{"compound": "Ca-doped polar orthorhombic Hf0.25Zr0.75O2 (Pca2₁) with Ca on 6.25% of cation sites and charge-compensating vacancies on 3.12% of O sites", "system": "fully relaxed, single Zr23Hf7Ca2O62 SQS", "method": "r2SCAN+rVV10", "ECN of Ca": 5.9, "average bond length of Ca [angstrom]": 2.310, "ECN of Zr": 6.5, "average bond length of Zr [angstrom]": 2.139, "ECN of Hf": 6.6, "average bond length of Hf [angstrom]": 2.125}